[r²SCAN + spin-orbit coupling] orthorhombic SrCdGe (#62), r2SCAN cell and atomic positions, with c > a > b (remark: its Fermi surface is small, so slight doping could change this greatly): ⟨vF⟩ = 3.65 ×10⁵ m/s
[r²SCAN + spin-orbit coupling] La3Os (Pnma), r2SCAN structure, axes c < a < b: ⟨vF⟩ = 1.67 ×10⁵ m/s
[r²SCAN + spin-orbit coupling] tetragonal BaMg₂Si₂ (#139), geometry optimized at the r²SCAN level: ⟨vF⟩ = 5.09 ×10⁵ m/s
[r²SCAN + spin-orbit coupling] Li3Tl (Fm-3m), r2SCAN structure: ⟨vF⟩ = 8.71 ×10⁵ m/s
[r2SCAN] NbO (Pm-3m), r2SCAN structure: ⟨vF⟩ = 6.58 ×10⁵ m/s
[HSE06] tetragonal ZrCuGeAs (#129), geometry optimized at the r²SCAN level: ⟨vF⟩ = 8.38 ×10⁵ m/s
[r²SCAN + spin-orbit coupling] fluorite-type NbH2 (Fm-3m), r2SCAN structure: ⟨vF⟩ = 6.04 ×10⁵ m/s
[HSE06] orthorhombic Sr₃In₄Pb (#63), r2SCAN-relaxed structure, a < b < c: ⟨vF⟩ = 5.69 ×10⁵ m/s
[PBEsol] orthorhombic Ti₂Pd₃ (#63), DFT structure at the r2SCAN level, a axis longest and c shortest: ⟨vF⟩ = 2.94 ×10⁵ m/s
[LAK] ZrPd2 (I4/mmm), r2SCAN structure (remark: the lattice has imaginary phonons at 295 K in one or more functionals): ⟨vF⟩ = 5.16 ×10⁵ m/s
[LAK] rhombohedral Ba₂Mg₁₇ (#166), geometry optimized at the r²SCAN level: ⟨vF⟩ = 4.93 ×10⁵ m/s
[HSE06] hexagonal YMgPd (#189), geometry optimized at the r²SCAN level: ⟨vF⟩ = 4.48 ×10⁵ m/s
[LAK] orthorhombic Hf₃Cu₄Si₄ (#71), r2SCAN-relaxed structure, a < b < c: ⟨vF⟩ = 4.97 ×10⁵ m/s
[r²SCAN + spin-orbit coupling] orthorhombic Lu₇Te (#63), r2SCAN-relaxed structure, a < b < c (remark: a lower, magnetic state may exist): ⟨vF⟩ = 2.25 ×10⁵ m/s
[PBEsol] LuNiSn4 (Cmmm), r2SCAN structure, axes a < c < b: ⟨vF⟩ = 6.95 ×10⁵ m/s
[HSE06] rock-salt LuS (#225), geometry optimized at the r²SCAN level: ⟨vF⟩ = 11.4 ×10⁵ m/s